Computed values

rev-vdW-DF2 gives SnCdO₂ (P4mm) (under 3 GPa) an average volume per atom of 17.6 A^3/atom. MACE-MPA-0 (machine-learned potential) predicts that CoPt₃Si₈ (Cmmm) (uniaxial strain ∥ [001]: +3%) has an average volume per atom of 15.6 A^3/atom. PBEsol gives Na₄TiP₂O₉ (Cmme) ([010], [100] shear strain component = +2.25%) a nearest-neighbor distance averaged over all atoms of 1.773 Å, a minimum first-shell distance around P of 1.524 Å and a longest P–X distance (X = first-shell neighbor) of 1.579 Å. EAM (force field) gives Fe₂PtNi (Pmmm) (under biaxial strain of +2% in the (001) plane) an average volume per atom of 12.1 A^3/atom. MACE-MPA-0 (machine-learned potential) gives RbAsF6 (R-3) (-2.4% uniaxial strain along [0001]) an average volume per atom of 17.9 A^3/atom. RPBE gives ordered Cs₀.₅Rb₀.₅Cl (P4/mmm) (under biaxial strain of +2% in the (001) plane) a computed energy band gap of 4.94 eV. rev-vdW-DF2 gives Sn₂V₄C₃Ge₃ (P3m1) a crystallographic density Dx of 5.766 g/cm^3, a nearest-neighbor distance averaged over all atoms of 2.205 Å, a unit-cell parameter a of 3.190 Å, a cell parameter along the c axis of 22.71 Å and an avg. 1NN shell distance (V site) of 2.276 Å. PBEsol gives CaZnO₂ (P-4m2) (under biaxial strain of -1.5% in the (001) plane) an energy relative to the unstrained structure of 1.941 meV per atom and an average of the two in-plane principal stresses (tension taken as positive) of -1.294 GPa. HSE06@PBE predicts that NaMgP (P6₃mc) (under biaxial strain of +2.25% in the (0001) plane) has a computed Eg (direct) of 1.685 eV. HSE06@PBE gives ordered Cd₀.₅Mg₀.₅Se (P3m1) a computed Eg (direct) of 2.235 eV. LAK predicts that Sc₂BiFeO₆ (Cm) (under biaxial strain of +2% in the (001) plane) has a magnetization M of 0.50 μB/atom. LDA predicts that YAl₃O₆ (R3) has a computed energy band gap of 5.20 eV. PET-OMat-S (machine-learned potential) predicts that WTaAl₁₀ (P312) has an average volume per atom of 15.8 A^3/atom. EAM (force field) predicts that Fe2CoNi2 (I4mm) has an average volume per atom of 11.2 A^3/atom. LDA gives Cu₂NiTi₃S₈ (R-3m) (+1.6% (0001) biaxial strain, out-of-plane dimension fixed) a DOS near EF (about ±0.4 eV) of 0.494 states/eV per atom and a maximum site-projected spin moment of 0.000 μ_B. r²SCAN predicts that CSi₃ (P3m1) has a crystallographic density Dx of 2.709 g/cm^3, a nearest-neighbor distance averaged over all atoms of 2.023 Å, a unit-cell parameter a of 3.415 Å, a cell parameter along the c axis of 11.69 Å and a mean distance between the carbon site and the 4 closest atoms of 2.013 Å.